We ran r2SCAN+U+rVV10 on ilmenite-type MnGeO3 and found that its formation enthalpy is -2.00 eV/atom.

We ran r2SCAN on orthorhombic LaMgSi (Pnma, no. 62) and found that its formation enthalpy is -0.57 eV/atom.